transition-state theory on r2SCAN+rVV10 predicts that the reaction O-GaMe2* + AcOH → O-GaMe(OAc)* + CH4 (co-reactant's ligand exchange; following O-H* + GaMe3 → O-GaMe2* + CH4; the grafted Ga is bonded to one O and one OH of the surface) on α-cristobalite SiO₂(101) with a single-silanol density of 4.9 nm⁻² (1.63 nm² cell) (remark: this method missed its lab check on barriers) has a lg(k/s⁻¹) for passage over the barrier from the adsorbed state at 400 °C of 7.9. transition-state theory on RPBE//r2SCAN+rVV10 predicts that the reaction H* + H* → H2(g) (recombinative desorption) at two bonded surface atoms (In-H and N-H) on InN (101̄0) surface, otherwise clean (1.61 nm² cell) (remark: r2SCAN+rVV10 missed its lab check on barriers) has a decadic logarithm of the kinetic constant for passing over the barrier, k in s⁻¹, at 400 °C of -3.4, a decadic logarithm of the kinetic constant for passing over the barrier, k in s⁻¹, at 550 °C of -0.3 and a decadic logarithm of the kinetic constant for passing over the barrier, k in s⁻¹, at 700 °C of 1.8. transition-state theory on r2SCAN+rVV10 gives the reaction O-AlMeCl* + N2O → O-AlCl(OMe)* + N2 (oxidant's insertion; following O-H* + AlMe2Cl → O-AlMeCl* + CH4; the grafted Al is bonded to one O and two OH of the surface) on hydroxylated α-Al₂O₃(0001) surface with 15.3 nm⁻² of bridging OH (1.37 nm² cell) (remark: not checked against measurements) a lg(k/s⁻¹) for passage over the barrier from the adsorbed state at 300 °C of -2.1 and a lg(k/s⁻¹) for passage over the barrier from the adsorbed state at 400 °C of -0.1. transition-state theory on rev-vdW-DF2//r2SCAN+rVV10 gives the reaction Co(CO)3(NO) → Co(CO)2(NO)* + CO (neutral ligand's displacement) on β-Si3N4(0001) with 6.0 NH2 and 6.0 NH per nm² (1.50 nm² cell) (remark: not checked against measurements; a higher saddle may lie on the way) a common logarithm of the rate constant in s⁻¹ for the adsorbed reactant to cross the barrier at 300 °C of 3.6 and a common logarithm of the rate constant in s⁻¹ for the adsorbed reactant to cross the barrier at 400 °C of 4.9. transition-state theory on ωB97M-V//r2SCAN+rVV10 gives the ligand transfer F* + GaCl3 → Cl* + GaFCl2, which hands Cl to a top Hf atom (originally bonded to 6 F) on HfF4(100) (1.52 nm² cell) (remark: r2SCAN+rVV10 missed its lab check on barriers; a higher saddle may lie on the way; the products lie above the transition state) a lg(k/s⁻¹) at 150 °C, reactant already adsorbed of 7.0, a lg(k/s⁻¹) at 250 °C, reactant already adsorbed of 7.9 and a lg(k/s⁻¹) at 350 °C, reactant already adsorbed of 8.6. transition-state theory on RPBE//r2SCAN+rVV10 predicts that the etch step (*Si)Ge(OH)3 + H2O(g) + H2O(g) → *SiH + Ge(OH)4(g) + H2O(g) (H2O breaking the last Ge-Si back bond, with a second H2O as the proton's relay; once the site has reacted with 2 H2O) on Si0.5Ge0.5(100)-(2×1), with one H on each dimer atom (at the Ge that starts bonded to O at 1.78, O at 1.79, O at 1.80 and Si at 2.40 Å, whose 2.40 Å bond breaks, 1.22 nm² cell) (remark: r2SCAN+rVV10 missed its lab check on barriers; one random arrangement of the alloy; the relay never takes the proton) has a log10 of the rate constant in s⁻¹ for passage from the adsorbed state through the TS at 25 °C of -23.0, a log10 of the rate constant in s⁻¹ for passage from the adsorbed state through the TS at 250 °C of -7.9 and a log10 of the rate constant in s⁻¹ for passage from the adsorbed state through the TS at 600 °C of 0.1. transition-state theory on HSE06-D3(BJ)//r2SCAN+rVV10 predicts that the reaction GeCl4(g) + H* → GeCl3* + HCl(g) (exchange with a surface group; the two bonds swap partners) at a surface Si atom on Si(111):H (1.15 nm² cell) (remark: not checked against measurements) has a common logarithm of the rate constant in s⁻¹ for the adsorbed reactant to cross the barrier at 800 °C of 3.2 and a common logarithm of the rate constant in s⁻¹ for the adsorbed reactant to cross the barrier at 1000 °C of 4.8. transition-state theory on HSE06-D3(BJ)//r2SCAN+rVV10 predicts that the ligand transfer F* + Ga(NMe2)3 → NMe2* + GaF(NMe2)2, which hands NMe2 to a top Al atom (originally bonded to 4 F and 2 O) on amorphous AlOF (1.39 nm² cell) (remark: r2SCAN+rVV10 missed its lab check on barriers; a higher saddle may lie on the way; a lower path may exist; one site of one small amorphous model; the barrier may be largely the molecule's release from another site; the starting site has a lower form) has a lg(k/s⁻¹) at 150 °C, reactant already adsorbed of -28.4, a lg(k/s⁻¹) at 250 °C, reactant already adsorbed of -20.8 and a lg(k/s⁻¹) at 350 °C, reactant already adsorbed of -15.6. transition-state theory on RPBE//r2SCAN+rVV10 predicts that the reaction Cl* + H* → HCl(g) (recombinative desorption) at two bonded surface atoms (In-Cl and As-H) on otherwise clean InAs(110) (1.57 nm² cell) (remark: r2SCAN+rVV10 missed its lab check on barriers) has a decadic logarithm of the kinetic constant for passing over the barrier, k in s⁻¹, at 400 °C of 4.8, a decadic logarithm of the kinetic constant for passing over the barrier, k in s⁻¹, at 550 °C of 6.3 and a decadic logarithm of the kinetic constant for passing over the barrier, k in s⁻¹, at 700 °C of 7.3. transition-state theory on HSE06-D3(BJ)//r2SCAN+rVV10 gives the reaction GeH3C4H9(g) → GeH2C4H9* + H* (dissociative adsorption) at the two atoms of one dimer (bare Ge and bare Ge) on otherwise H-covered Ge(001)-2×1 (2.56 nm² cell) (remark: r2SCAN+rVV10 missed its lab check on barriers) a common logarithm of the rate constant in s⁻¹ for the adsorbed reactant to cross the barrier at 300 °C of 8.0, a common logarithm of the rate constant in s⁻¹ for the adsorbed reactant to cross the barrier at 400 °C of 8.6 and a common logarithm of the rate constant in s⁻¹ for the adsorbed reactant to cross the barrier at 500 °C of 9.1. transition-state theory on r2SCAN+rVV10 predicts that the ligand transfer F* + AlCl(CH3)2 → CH3* + AlFCl(CH3), which hands CH3 to a top Ti atom (originally bonded to 4 O and 2 F) on anatase TiO₂(101) covered with 10.3 F per nm² (1.16 nm² cell) (remark: this method missed its lab check on barriers; a higher saddle may lie on the way; its electronic state is in doubt; the path was followed in a higher electronic state; the products lie above the transition state) has a lg(k/s⁻¹) at 150 °C, reactant already adsorbed of 3.1, a lg(k/s⁻¹) at 250 °C, reactant already adsorbed of 4.6 and a lg(k/s⁻¹) at 350 °C, reactant already adsorbed of 5.5. transition-state theory on r2SCAN+rVV10 predicts that the reaction O-H* + O-Zr(NMe2)3* → (O)2Zr(NMe2)2* + HNMe2 (later ligand exchange; following O-H* + Zr(NMe2)4 → O-Zr(NMe2)3* + HNMe2; the grafted Zr is bonded to two O of the surface) on hydroxylated monoclinic HfO₂(1̄11) with 2.3×10¹⁴ cm⁻² terminal and 2.3×10¹⁴ cm⁻² bridging OH groups (1.31 nm² cell) (remark: this method missed its lab check on barriers; the products lie above the transition state) has a decadic logarithm of the kinetic constant for passing over the barrier, k in s⁻¹, at 100 °C of -3.2, a decadic logarithm of the kinetic constant for passing over the barrier, k in s⁻¹, at 200 °C of 0.0, a decadic logarithm of the kinetic constant for passing over the barrier, k in s⁻¹, at 300 °C of 2.1 and a decadic logarithm of the kinetic constant for passing over the barrier, k in s⁻¹, at 400 °C of 3.6. transition-state theory on rev-vdW-DF2//r2SCAN+rVV10 predicts that the reaction NH3 → NH2* + H* (dissociative adsorption) on bare TiN(100) (1.16 nm² cell) (remark: r2SCAN+rVV10 missed its lab check on barriers; its electronic state is in doubt) has a common logarithm of the rate constant in s⁻¹ for the adsorbed reactant to cross the barrier at 400 °C of 5.2. transition-state theory on RPBE//r2SCAN+rVV10 predicts that the etch step O2(g) → O (on 1 Mo and 1 S) + O (on 3 Mo) (O2 breaking its O-O bond) on S-deficient monolayer MoS₂ lacking one in 16 of the top-layer S atoms (1.40 nm² cell) (remark: not checked against measurements; a lower path may exist; a spin crossing wasn't calculated) has a log10 of the rate constant in s⁻¹ for passage from the adsorbed state through the TS at 25 °C of -1.1, a log10 of the rate constant in s⁻¹ for passage from the adsorbed state through the TS at 250 °C of 5.1 and a log10 of the rate constant in s⁻¹ for passage from the adsorbed state through the TS at 600 °C of 8.5. transition-state theory on rev-vdW-DF2//r2SCAN+rVV10 gives the reaction CH3* → CH2* + H* (decomposition of an adsorbed fragment; the group's H moves to a surface P atom that is three or more bonds from its site, and its C atom bonds to a surface Ga atom that is two bonds from its site) at two bonded surface atoms (Ga-CH3 and P-H) on otherwise clean GaP(110) (1.25 nm² cell) (remark: r2SCAN+rVV10 missed its lab check on barriers) a barrier-crossing rate constant at 400 °C expressed as log10(k/s⁻¹) of -7.5, a barrier-crossing rate constant at 550 °C expressed as log10(k/s⁻¹) of -3.9 and a barrier-crossing rate constant at 700 °C expressed as log10(k/s⁻¹) of -1.4. transition-state theory on HSE06-D3(BJ)//r2SCAN+rVV10 gives the reaction Al(CH3)2* + H* → AlCH3* + CH4(g) (elimination from an adsorbed fragment; the group's CH3 leaves with the other site's H) at two bonded surface atoms (Ga-H and N-Al(CH3)2) on GaN (101̄0) surface, otherwise clean (1.32 nm² cell) (remark: not checked against measurements; the surface rearranged as it relaxed) a log10(k/s⁻¹) from the start of the reaction path at 700 °C of 1.9, a log10(k/s⁻¹) from the start of the reaction path at 900 °C of 4.0 and a log10(k/s⁻¹) from the start of the reaction path at 1100 °C of 5.4. transition-state theory on ωB97M-V//r2SCAN+rVV10 gives the reaction O-H* + InMe2(OiPr) → O-InMe(OiPr)* + CH4 (first ligand exchange) on hydroxylated In₂O₃ (bixbyite) (111), 3.4 bridging OH/nm^2 (1.78 nm² cell) (remark: r2SCAN+rVV10 missed its lab check on barriers) a common logarithm of the rate constant in s⁻¹ for the adsorbed reactant to cross the barrier at 100 °C of -9.2, a common logarithm of the rate constant in s⁻¹ for the adsorbed reactant to cross the barrier at 200 °C of -4.4, a common logarithm of the rate constant in s⁻¹ for the adsorbed reactant to cross the barrier at 300 °C of -1.3 and a common logarithm of the rate constant in s⁻¹ for the adsorbed reactant to cross the barrier at 400 °C of 0.9. transition-state theory on r2SCAN+rVV10 gives the etch step (*NH)2(*O)Si(OH) + H2O(g) + H2O(g) → (*NH)(*O)Si(OH)2 + *NH2 + H2O(g) (H2O breaking the Si-N back bond, with a second H2O as the proton's relay) on amorphous Si2N2O with 1.7 NH2, 3.4 OH and 3.4 NH per nm² (at the Si that starts bonded to O at 1.62, O at 1.66, N at 1.70 and N at 1.73 Å, whose 1.73 Å bond breaks, 1.18 nm² cell) (remark: this method missed its lab check on barriers; its edge-sharing tetrahedra may be unusually reactive; one patch of a glass that a learned potential made; one site of one small amorphous model; the surface is metastable, as it has a lower form) a log10 of the rate constant in s⁻¹ for passage from the adsorbed state through the TS at 25 °C of -10.1, a log10 of the rate constant in s⁻¹ for passage from the adsorbed state through the TS at 250 °C of -1.1 and a log10 of the rate constant in s⁻¹ for passage from the adsorbed state through the TS at 600 °C of 3.5. transition-state theory on ωB97M-V//r2SCAN+rVV10 gives the reaction GaCl3(g) → GaCl2* + Cl* (dissociative adsorption; GaCl2 goes to the Sb atom and Cl to the Al atom) at two bonded surface atoms (bare Al and bare Sb) on adsorbate-free AlSb(110) (1.61 nm² cell) (remark: r2SCAN+rVV10 missed its lab check on barriers; the saddle may be that of another motion) a common logarithm of the rate constant in s⁻¹ for the adsorbed reactant to cross the barrier at 400 °C of 9.2, a common logarithm of the rate constant in s⁻¹ for the adsorbed reactant to cross the barrier at 550 °C of 9.9 and a common logarithm of the rate constant in s⁻¹ for the adsorbed reactant to cross the barrier at 700 °C of 10.4. transition-state theory on r2SCAN+rVV10 gives the reaction Cl* + SiH3* → SiH3Cl (ligand's removal by a reducing agent's fragment; following SiH3Cl → SiH3* + Cl*; the grafted Si is bonded to one Al of the surface) on bare Al(111) (1.10 nm² cell) (remark: not checked against measurements) a decadic logarithm of the kinetic constant for passing over the barrier, k in s⁻¹, at 100 °C of -3.6, a decadic logarithm of the kinetic constant for passing over the barrier, k in s⁻¹, at 200 °C of -0.3, a decadic logarithm of the kinetic constant for passing over the barrier, k in s⁻¹, at 300 °C of 1.8 and a decadic logarithm of the kinetic constant for passing over the barrier, k in s⁻¹, at 400 °C of 3.3. transition-state theory on r2SCAN+rVV10 gives the reaction Mg (adatom) + Al (top layer) → Mg (top layer) + Al (adatom) (an adatom's exchange into the top layer) on clean AlAs(110) (1.36 nm² cell) (remark: not checked against measurements) a decadic logarithm of the kinetic constant for passing over the barrier, k in s⁻¹, at 400 °C of 2.1, a decadic logarithm of the kinetic constant for passing over the barrier, k in s⁻¹, at 550 °C of 4.2 and a decadic logarithm of the kinetic constant for passing over the barrier, k in s⁻¹, at 700 °C of 5.6.